[anisotropic Eliashberg theory in r2SCAN] Ga12Ho4Ni (Im-3m, cubic): superconducting temperature by anisotropic Eliashberg theory in r2SCAN = 0.0 K